DFT results

Compound	Case	Theory	Remark	Result
an O vacancy with 2 La in place of 2 Hf beside it near the interface of orthorhombic HfO2(100) on amorphous SiO2	0.7 Å into the orthorhombic HfO2 from interface 1	TASK	one site in one model; includes a wider rearrangement of the stack; the same calculation in HSE06 missed its lab check	ε(0/-2) above the valence band of orthorhombic-phase HfO$_2$ 4.88 eV
V_O near the interface of orthorhombic HfO$_2$ with its (100) face on amorphous Al$_2$O$_3$	distance to interface 2 = 5.1 Å, in a-Al$_2$O$_3$, Al coordination number 3	hybrid DFT (HSE06)	one site in one model; a metastable level; a lower structure may be missing; this method missed its lab check	ε(+2/+1) above the valence band of orthorhombic-phase HfO$_2$ 3.42 eV; (+2/+1) transition level below the conduction band minimum of orthorhombic HfO$_2$ 2.61 eV; Fermi level above the amorphous Al$_2$O$_3$ VBM at which charge states +2 and +1 have equal formation energy 3.06 eV; (+2/+1) charge transition level below the CBM of amorphous Al$_2$O$_3$ 2.38 eV